Computed values

AgK<sub>2</sub>SbTe<sub>3</sub> (P2<sub>1</sub>3, No. 198) was studied in HSE06, where its theoretical electronic band gap equals 1.91 eV.

Within HSE06, BiCsO<sub>2</sub> (C2/c, No. 15) is found to have a theoretical electronic band gap of 3.41 eV.